Simulation summary

Formula, Symmetry, Theory, Remark, Result, experimental value
LaY2As2, "P4/mbm, no. 127", r2SCAN+rVV10, -, EFG asymmetry parameter η at the As site 0.58; abs(CQ) for As 29.9 MHz; highest As NQR frequency 15.8 MHz, -
NaNbO3 (sodium niobium oxide), "Pmn21, no. 31", r2SCAN meta-GGA, -, band gap pressure coefficient 15.0 meV/GPa; computed dE_g/d ln V -1.52 eV; computed volume deformation potential of the minimum direct band gap -1.52 eV; hydrostatic bulk modulus 101 GPa, NaNbO3 (Pbcm): bulk modulus = 157.5 GPa (298 K)
Ba2LaInSe5, "Cmc21, no. 36", r2SCAN+rVV10, -, E_form -1.95 eV/atom, -
NaAlOS, "Pmc21, no. 26", r2SCAN meta-GGA, -, number of electrons in occupied 3p states per Al atom 1.1; normalized first moment of the occupied Al 3p projected density of states about the VBM -4.85 eV; number of electrons in occupied 2p states per O atom 5.3; normalized first moment of the occupied O 2p projected density of states about the VBM -2.84 eV; number of electrons in occupied 3p states per S atom 5.0; normalized first moment of the occupied S 3p projected density of states about the VBM -1.37 eV, -
SrPtIn4, Cmcm, r2SCAN meta-GGA, -, hyperbolic bandwidth 0.00 eV; absorptive part ε2 of the interband dielectric function averaged from 800 to 2500 nm 43, -
YBiO2F2, "P-4m2, no. 115", r2SCAN meta-GGA, -, number of electrons in occupied 4d states per Y atom 1.0; normalized first moment of the occupied Y 4d projected density of states about the VBM -4.31 eV; number of electrons in occupied 6s states per Bi atom 1.8; normalized first moment of the occupied Bi 6s projected density of states about the VBM -8.46 eV; number of electrons in occupied 6p states per Bi atom 1.2; normalized first moment of the occupied Bi 6p projected density of states about the VBM -4.24 eV, -
La11Pd4Al9, Cmmm, r2SCAN meta-GGA, -, magnetic moment 0.00 μB per atom, -
Sc5GaSi2, "I4/mcm, no. 140", r2SCAN meta-GGA, -, first-neighbor distance r(Si–Si) 2.55 Å; Sc–Si nearest-neighbor distance 2.75 Å; Sc–Ga nearest-neighbor distance 2.96 Å, -
CsBaBiI6, "P312, no. 149", r2SCAN+rVV10, -, formation energy relative to the convex hull 88 meV/atom; cohesive energy (E_coh) 2.85 eV/atom; crystal density 4.27 g/cc; formation energy E_f calculated with spin–orbit coupling (SOC) -1.215 eV/atom, -
C4H7KO6, "Cc, no. 9", r2SCAN+rVV10, -, H–O nearest-neighbor distance 0.98 Å; H–C nearest-neighbor distance 1.09 Å; C–O nearest-neighbor distance 1.22 Å; K–O nearest-neighbor distance 2.65 Å, -
VCrCo6, "P-6m2, no. 187", r2SCAN meta-GGA, "metallic, and in good metals electrons carry most of the heat", ratio of bulk to shear moduli (K/G) 1.52; longitudinal speed of sound 6.26 km/s; transverse sound velocity 3.70 km/s; Debye sound velocity vD 4.10 km/s; Debye temp. 550 K; minimum lattice thermal conductivity 1.5 W m-1 K-1, -
CaY2, Cmcm, r2SCAN meta-GGA, -, local magnetic moment on Ca 0.09 Bohr magnetons, -
RbNaOs2O8, "C2/m, no. 12", r2SCAN meta-GGA, -, electron effective mass along b 3.8 m_e; electron effective mass at 20° from [101] 12 m_e, -
ScNiCu2, "I-4m2, no. 119", r2SCAN meta-GGA, -, plasma energy 4.47 eV; Fermi-surface rms average of vF 5.06 ×10⁵ m/s; bulk resistivity × electron mean free path 13.5 ×10⁻¹⁶ Ω m², -
YFe5B2, "Immm, no. 71", r2SCAN meta-GGA, -, Fe–B nearest-neighbor distance 2.17 Å; Y–B nearest-neighbor distance 2.73 Å, -
Zn3(HPO4)(SeO3)2·H2O, "P-1, no. 2", r2SCAN meta-GGA, -, EFG Vzz (P) 2.03 ×10²¹ V/m²; EFG asymmetry parameter η at the P site 0.58, -
Ag2ZnAl, P2/m, r2SCAN meta-GGA, -, imaginary part of the interband dielectric function at 3 eV 10; imaginary part of the interband dielectric function at 5 eV 3.5, -
K2HfBr6 (potassium hexabromohafnate), "P21/c, no. 14", r2SCAN+SOC, -, valence-band spin splitting 0.00 meV; spin-splitting parameter α of the valence band 0.00 eV Å; conduction-electron spin splitting 0.00 meV; CB spin-splitting coefficient α 0.00 eV Å, -
BaHgGa2Cl8, R-3, r2SCAN+SOC, -, valence-band spin splitting 0.00 meV; spin-splitting parameter α of the valence band 0.00 eV Å; conduction-electron spin splitting 0.00 meV; CB spin-splitting coefficient α 0.00 eV Å, -
YVN2, "P63/mmc, no. 194", r2SCAN shifted to the HSE06 gap, -, zero-frequency electronic refractive index 4.42; clamped-ion dielectric permittivity ε(∞) 19.5; refractive index at 589 nm 4.11; birefringence Δn at long wavelengths 0.982; birefringence Δn at 589 nm 0.662; direct absorption edge (α = 1 μm⁻¹) 0.87 eV, -
LiGe2VO6, P21/c, r2SCAN+U, -, B0 104 GPa, -
Ba5Nb4O15, P-3m1, r2SCAN meta-GGA, -, conduction-band effective mass 1.60 m_e, -
Ni6Cu5Ga, Immm, r2SCAN meta-GGA, -, computed band gap 0.00 eV, -
Li3Ga2, "R-3m, no. 166", r2SCAN meta-GGA, -, CIELAB lightness 74; color coordinate a* 0.00; b* (CIELAB color) -5; chroma C* 5, -